First-principles data

At the LDA level, Si2GeSn (space group P-4m2) (-2% uniaxial strain along [001]) (remark: doubtful: the gap is so narrow that the bands may be crossed or inverted) shows a calculated band gap of 0.11 eV.
Measurements on CuGaO2 (phase not stated) find an optical gap of 3.6 eV (direct absorption edge, at F and L points). At the r2SCAN+rVV10 level, 2H-copper gallium oxide (space group P6$_3$/mmc) shows a calculated band gap of 1.30 eV.
At the GGA-PBE level, FePbO$_3$ (space group Pm-3m) shows a calculated band gap of 0.00 eV.
At the GW (G0W0@PBE) level, beta-sodium disulfide ((0001) in-plane biaxial strain of -0.5%) shows a calculated band gap of 2.93 eV.
At the HSE06@PBE level, Sn$_2$ZnGeO$_4$ (space group Cm) ((100) in-plane biaxial strain of -1.2%) shows a calculated band gap of 2.00 eV.
According to HSE06@PBE, Y$_2$GaN$_3$ (space group P3m1) has a calculated band gap of 2.03 eV.
According to HSE, a sheet of PbNb2S6 has a calculated band gap of 0.00 eV.
According to PBE0@PBE, ZnMg$_5$O$_6$ (space group C2/m) has a calculated band gap of 5.94 eV.